First-principles data

tetragonal dizirconium silicide (Zr2Si) (space group I4/mcm) | HSE06 hybrid DFT | density of states within about 0.2 eV of the Fermi level 0.259 states/eV per atom
Pb2HgSnTe4 (space group P4mm) | r2SCAN meta-GGA | density of states within about 0.2 eV of the Fermi level 0.270 states/eV per atom